DFT results

Sr$_5$Al (C2/m)
functional: r2SCAN meta-GGA
nearest neighbours (Sr–Al): 3.39 Å
nearest neighbours (Sr–Sr): 3.90 Å

CoLiAsO4 (P21/m, monoclinic)
functional: r2SCAN+U
nearest neighbours (As–O): 1.67 Å
nearest neighbours (Li–O): 1.91 Å
nearest neighbours (Co–O): 2.04 Å